Calculated properties

formula  case  method  remark  wavenumber of the stiffest harmonic H mode [cm-1]  Bader charge of the hydrogen atom [e]
V_O containing one H in amorphous In_1Ga_4Zn_1O_x  charge state -1, H bonded to Zn (1.68 Å) and Ga (1.73 Å), closest O 2.42 Å away from H  r2SCAN  a learned potential made the glass; this method's wavenumbers just missed their lab check  1619  -0.49
H_O in a-GaZnO (Ga:Zn = 1:1)  charge state +1, H bonded to Ga (1.63 Å) and Zn (1.83 Å), closest O 2.60 Å away from H  r2SCAN  a learned potential made the glass; this method's wavenumbers just missed their lab check  1644  -0.46
H_O (one H on an O site) in amorphous Ga<sub>2</sub>O<sub>3</sub>  H attached to Ga (1.67 Å) and a second Ga (1.72 Å), 2.45 Å from the closest O, charge state q = +1  r2SCAN  a learned potential made the glass; this method's wavenumbers just missed their lab check  1764  -0.48
V_O containing one H in amorphous In_4Ga_1Zn_1O_x  charge state -1, H bonded to Zn (1.60 Å) and In (1.83 Å), closest O 2.29 Å away from H  r2SCAN  a learned potential made the glass; this method's wavenumbers just missed their lab check  1731  -0.37
interstitial H in non-crystalline In-Zn oxide of metal ratio In:Zn = 1:5  H attached to Zn (1.66 Å) and a second Zn (1.68 Å), 2.60 Å from the closest O, charge state q = -1  r2SCAN  a learned potential made the glass; this method's wavenumbers just missed their lab check  1517  -0.41
V_O containing one H in amorphous In_2Ga_3Zn_1O_x  charge state +1, H bonded to Ga (1.62 Å) and In (1.98 Å), closest O 2.77 Å away from H  r2SCAN  a learned potential made the glass; this method's wavenumbers just missed their lab check  1688  -0.44
V_O containing one H in amorphous In_2Ga_1Zn_3O_x  H attached to In (1.95 Å) and a second In (1.98 Å), 2.59 Å from the closest O, charge state q = +1  r2SCAN  a learned potential made the glass; this method's wavenumbers just missed their lab check  1400  -0.49
interstitial H in a-InGaZnO<sub>4</sub> cooled at a rate of 3 K ps⁻¹  charge state -1, H bonded to Zn (1.58 Å) and In (2.08 Å), closest O 2.45 Å away from H  r2SCAN  a learned potential made the glass; this method's wavenumbers just missed their lab check  1687  -0.41
H_O in a-InZnO (In:Zn = 2:1)  H attached to In (1.88 Å) and a second In (1.95 Å), 2.62 Å from the closest O, charge state q = +1  r2SCAN  a learned potential made the glass; this method's wavenumbers just missed their lab check  1407  -0.45
V_O containing one H in amorphous In_1Ga_1Zn_2O_x  H attached to Zn (1.67 Å) and a second Zn (1.70 Å), 2.74 Å from the closest O, charge state q = +1  r2SCAN  a learned potential made the glass; this method's wavenumbers just missed their lab check  1413  -0.42
interstitial H in non-crystalline In-Ga oxide of metal ratio In:Ga = 1:5  H attached to In (1.78 Å) and a second In (1.96 Å), 2.29 Å from the closest O, charge state q = -1  r2SCAN  a learned potential made the glass; this method's wavenumbers just missed their lab check  1687  -0.43
interstitial H in amorphous In-Ga-Zn oxide (In:Ga:Zn = 3:1:1)  charge -1, with H bonded to In at 1.86 Å, In at 2.12 Å, and 2.46 Å from the nearest O  r2SCAN  a learned potential made the glass; this method's wavenumbers just missed their lab check  1330  -0.44
H interstitial in 3:2:1 (In:Ga:Zn) amorphous In-Ga-Zn oxide  H attached to In (1.76 Å) and a second In (2.23 Å), 2.57 Å from the closest O, charge state q = -1  r2SCAN  a learned potential made the glass; this method's wavenumbers just missed their lab check  1658  -0.39
V_O containing one H in amorphous In_1Ga_2Zn_1O_x  H attached to Ga (1.60 Å) and a second Ga (2.05 Å), 2.67 Å from the closest O, charge state q = -1  r2SCAN  a learned potential made the glass; this method's wavenumbers just missed their lab check  1743  -0.47
H interstitial in 1:3:6 (In:Ga:Zn) amorphous In-Ga-Zn oxide  H attached to Zn (1.57 Å) and a second Zn (1.85 Å), 2.46 Å from the closest O, charge state q = -1  r2SCAN  a learned potential made the glass; this method's wavenumbers just missed their lab check  1752  -0.42
an O vacancy holding one H in amorphous In-Zn oxide (In:Zn = 1:1)  charge -1, with H bonded to Zn at 1.62 Å, Zn at 1.85 Å, and 2.73 Å from the nearest O  r2SCAN  a learned potential made the glass; this method's wavenumbers just missed their lab check  1541  -0.44